ZnSb₂O₄ (zinc antimonite) (space group P2₁/c) / r²SCAN+rVV10 / enthalpy of formation: -1.47 eV per atom